Computed values

1. monoclinic HfO2 (P21/c), F on O's site next to interstitial H, in its lowest form at each charge: r2SCAN (remark: the pair may not be bound; not checked against measurements) algebraically smallest eigenvalue of Pij, the elastic dipole tensor, in the +2 charge state with EF at the valence-band edge (positive if the crystal expands) -4.8 eV, intermediate principal value of the force dipole tensor (elastic dipole, positive for dilation of the crystal) in the +2 charge state, EF at the valence band top 1.7 eV, maximum principal elastic dipole, charge +2, EF − E_VBM = 0 (positive for expansion) 9.0 eV
2. alpha-gallium(III) nitride, substitutional Pt on the Ga site, ground-state structure at each charge state q: HSE06 (remark: not checked against measurements) lowest eigenvalue of the elastic dipole tensor in charge state 0 (positive for lattice expansion) 7.0 eV, median of the three elastic dipole tensor eigenvalues for the defect with charge 0 (positive when the crystal tends to expand) 7.0 eV, highest principal component of the elastic dipole tensor, P_max (charge state 0, positive for expansion of the host) 8.2 eV
3. 4H-silicon carbide (P6_3mc, no. 186), C vacancy, ground-state structure at each charge state q: HSE06 (remark: not checked against measurements) lowest eigenvalue of the elastic dipole tensor in charge state 0 (positive for lattice expansion) -13.6 eV, median of the three elastic dipole tensor eigenvalues for the defect with charge 0 (positive when the crystal tends to expand) -9.1 eV, highest principal component of the elastic dipole tensor, P_max (charge state 0, positive for expansion of the host) 13.3 eV
4. diamond cubic silicon, complex of an interstitial C atom and substitutional As, ground-state structure at each charge state q: DD-r²SCAN lowest eigenvalue of the elastic dipole tensor in charge state 0 (positive for lattice expansion) -3.7 eV, median of the three elastic dipole tensor eigenvalues for the defect with charge 0 (positive when the crystal tends to expand) 4.2 eV, highest principal component of the elastic dipole tensor, P_max (charge state 0, positive for expansion of the host) 15.9 eV
5. wurtzite aluminum nitride (P6_3mc, no. 186), complex of the Al vacancy and substitutional Fe on the Al site, in the energetically most favorable arrangement on its migration route: HSE06 (remark: a rival form or path lies close; the supercell may bias an open shell's anisotropy; not checked against measurements) algebraically smallest eigenvalue of Pij, the elastic dipole tensor, in the -3 charge state with EF at the valence-band edge (positive if the crystal expands) -9.9 eV, intermediate principal value of the force dipole tensor (elastic dipole, positive for dilation of the crystal) in the -3 charge state, EF at the valence band top 26.7 eV, maximum principal elastic dipole, charge -3, EF − E_VBM = 0 (positive for expansion) 26.7 eV
6. corundum (aluminum oxide), complex of the O vacancy and substitutional Cl on the O site, ground-state structure at each charge state q: r2SCAN (remark: not checked against measurements) algebraically smallest eigenvalue of Pij, the elastic dipole tensor, in the +1 charge state with EF at the valence-band edge (positive if the crystal expands) 9.7 eV, intermediate principal value of the force dipole tensor (elastic dipole, positive for dilation of the crystal) in the +1 charge state, EF at the valence band top 14.3 eV, maximum principal elastic dipole, charge +1, EF − E_VBM = 0 (positive for expansion) 25.8 eV